First-principles data

HSE06 hybrid DFT gives the neutral Vac_{S} defect (site 1 of 7) in Zn4Cd2MgS7 (space group No. 8) (28-atom supercell, elemental reference states) a formation energy of 4.09 eV. DFT-LDA gives ZnLi2SiS4 (space group No. 5) a volume of 18.6 Å³/atom. r2SCAN meta-GGA gives IrHf2Si2 (space group No. 127) a density of states within about 0.2 eV of the Fermi level of 0.368 states/eV per atom. rev-vdW-DF2 gives W2V2S2Te5Se (space group Cm) a volume of 23.0 Å³/atom. r2SCAN+SOC predicts that the (100) surface of PdTe5 (space group P2/m) (20.3 Å film) has a work function of 4.87 eV. HSE06 hybrid DFT gives a (010)-oriented Pt5Cr surface (space group No. 65) (t_film = 11.7 Å) a work function of 5.39 eV. HSE06 hybrid DFT predicts that a neutral Ga vacancy (9-fold site) in La2AgGa2 (space group C2/m) (30-atom cell) has a density of states within about 0.4 eV of the Fermi level of 0.617 states/eV per atom. HSE06 hybrid DFT gives the Y_{Nb} defect in Nb2O5 (space group No. 12) (1-in-8 replacement) (remark: doubtful: two programs disagree under PBEsol) a lattice constant c of 6.460 Å.